DFT results

| Compound | Case | Method | Remark | ¹H isotropic hyperfine parameter a [MHz] | ¹H hyperfine coupling tensor principal component (smallest in magnitude) [MHz] | A_mid(¹H) (hyperfine principal value of intermediate magnitude) [MHz] | Principal ¹H hyperfine coupling constant of greatest magnitude [MHz] |
|---|---|---|---|---|---|---|---|
| low-density a-InGaZnO₄ model with ρ = 5.24 g·cm⁻³ | H atom (neighbours Zn at 1.76 Å (which has 4 O); nearest O at 2.49 and 2.56 Å) with the most spin in its sphere at interstitial H (charge 0; as H on metal; nearest metals Zn at 1.8 Å, In at 2.7 Å, In at 3.0 Å, Zn at 3.4 Å and Zn at 3.5 Å) | r2SCAN | a learned potential made the glass; this form is never the stable one in HSE06 | 1078 | 1075 | 1078 | 1080 |